{"formula": "PbSnGeTe4", "case": "sheet", "xc": "PBE", "remark": "doubtful", "work function [eV]": 5.09}
{"formula": "Re3S5Se", "case": "sheet, on the lattice of W3S5Se", "xc": "PBEsol", "remark": "doubtful", "work function [eV]": 4.29}